Calculated properties

BLYP predicts that the (112̄0) surface plane of ordered YTe₀.₅S₀.₅ (R3m) (film thickness 9.9 Å) has a near-Fermi-level density of states (DOS, window half-width ≈ 0.2 eV) of 0.704 states/eV per atom.